DFT results

1. monoclinic HfO2 (P21/c), S on O's site next to W on Hf's site, charge 0, spin 1, on the O site with 3 Hf at a mean 2.08 Å, about C1 symmetry, nucleus: Hf with 6 O at 2.03 to 2.34 Å and 1 S at 2.39 Å, 4.4 Å from the atom with the most spin: r2SCAN on HSE06 geometries atomic spin population (Voronoi partitioning) 0.021 electrons
2. MoP (P-6m2, hexagonal), vacancy-assisted Li migration, substituting for Mo, as a complex with a vacant Mo site: optB86b-vdW on r2SCAN geometries (remark: not checked against measurements; a structure wasn't relaxed in its final electronic state) Eb(solute–vacancy), with Eb > 0 for attraction 0.11 eV
3. otherwise H-covered AlN(0001)-2×2 with N adatoms, reaction SiH3* + H* → SiH4(g) (recombinative desorption) at an adatom and the nearest rest atom (N-SiH3 and Al-H), 1.00 nm² cell: ωB97M-V//r2SCAN+rVV10 (remark: not checked against measurements) energy of reaction to the separated products 3.57 eV, E_rxn, adsorbed final state, no desorption 2.92 eV, energy of desorption of the gaseous product 0.64 eV
4. diamond cubic Si, In-S pair (InSi–SSi), most favourable atomic arrangement for each defect charge: DFT-HSE06 ε(+1/0) − E_VBM at ΔV/V = -1.5% (hydrostatic) 0.931 eV, ε(+1/0) − E_VBM at ΔV/V = +1.5% (hydrostatic) 0.944 eV, (+1/0) transition level above the valence band maximum under -2% biaxial (001) in-plane strain, for the lowest-energy orientation 0.786 eV, (+1/0) transition level above the valence band maximum under +2% biaxial (001) in-plane strain, for the lowest-energy orientation 0.734 eV, CTL (+1/0) from the valence band edge at -1% strain, [110] uniaxial loading, most favourable orientation 0.845 eV, CTL (+1/0) from the valence band edge at +1% strain, [110] uniaxial loading, most favourable orientation 0.872 eV